DFT results

a-SiO2 terminated by OH at an areal density of 4.1 nm⁻², band of the bend of OH bonded to Si (the 2nd highest in wavenumber of 3 such; one mode per cell) at the reacting site before the step O-H* + SiH3(NiPr2) → O-SiH3* + HNiPr2, 1.5 nm² cell by PBEsol (remark: not checked against measurements; one small patch, and a learned potential made the glass; rough, from few k-points) -> IR band intensity per simulation cell (sum over both field directions parallel to the surface) 22 km/mol
amorphous Si3N4 surface terminated with 4.3 NH2 and 4.3 NH groups per nm², band of the Si-N stretch of NH2 bonded to Hf and Si (one mode per cell) at the reacting site after the step N-H* + HfCl4 → N-HfCl3* + HCl, 1.2 nm² cell by r²SCAN+rVV10 (remark: not checked against measurements; one small patch, and a learned potential made the glass; the product may have lower forms) -> surface-normal component of the infrared intensity per cell 6.6 km/mol
OH–Si(111) with one OH on every atop site, band of the Mo-O stretch of O bonded to Mo and Si (mixed with the Si-O stretch of O bonded to Mo and Si; bend of OH bonded to Si; one mode per cell) at the reacting site after the step O-H* + MoO2Cl2 → O-MoO2Cl* + HCl, 1.2 nm² cell by rev-vdW-DF2 (remark: not checked against measurements; an idealized termination; the product may have lower forms) -> surface-normal component of the infrared intensity per cell 37 km/mol
surface-hydroxylated α-Al2O3(0001) with bridge-bonded OH at an areal density of 15.3 nm⁻², band of the Mo-F stretch of F bonded to Mo (mixed with the Al-O stretch of OH bonded to two Al; one mode per cell) at the reacting site before the step O-H* + (O)2MoF4* → (O)3MoF3* + HF (earlier: MoF6 binds at O-H and loses F as HF, then the grafted group loses F as HF to another O-H), 1.4 nm² cell by PBEsol (remark: not checked against measurements; less sure, as it couples to atoms that were held) -> surface-normal component of the infrared intensity per cell 0.1 km/mol
amorphous InGaZnO4 with 6.9 OH per nm², band of the Ga-O stretch of OH bonded to Ga (the higher in wavenumber of 2 such; one mode per cell) at the reacting site after the step O-ZrCl3* + H2O → O-ZrCl2(OH)* + HCl (earlier: ZrCl4 binds at O-H and loses Cl as HCl), 1.2 nm² cell by PBEsol (remark: not checked against measurements; one small patch, and a learned potential made the glass; other bonds also changed, which the equation doesn't show; the product may have lower forms; rough, from few k-points) -> IR band intensity per simulation cell (sum over both field directions parallel to the surface) 250 km/mol